{"formula": "AlN (0001) face with adsorbed fluorine (F/top-layer Al atomic ratio = 0.75)", "case": "Cl atom (bonded to Al of the surface) of reacted SiMe3Cl (split into C3H9Si (on F) and Cl (on Al)), surface coverage 1.00 nm⁻²", "xc": "PBEsol ΔSCF on r2SCAN+rVV10 geometries", "remark": "its lab check passed, but had no case like this; the slab has an unscreened polarization field; the slab's own field lowers the top's lines by roughly 0.55 eV against the substrate's; other products may be lower", "BE(Cl 2p3/2) relative to E_vac of the surface prior to adsorption (single-line experimental calibration) [eV]": 204.72}